First-principles data

In2TeS, sheet | r2SCAN (remark: doubtful: it includes the strain energy of another functional's geometry) | mixing energy relative to isostructural InTe and InS sheets: 13.33 meV atom⁻¹
ordered InTe0.25S0.75, nanosheet | PBE | mixing energy relative to isostructural InTe and InS sheets: 19.12 meV atom⁻¹